{"formula": "BaSSe", "sg": "Cc", "xc": "LDA", "calculated band gap [eV]": 0.84}
{"formula": "NbW", "sg": "Cmmm", "case": "(010) facet, d_slab = 18.2 Å", "xc": "PBE", "average nearest-neighbour interatomic distance [Å]": 2.768, "film thickness (nucleus to nucleus) [Å]": 16.03, "smallest interatomic separation [Å]": 2.685}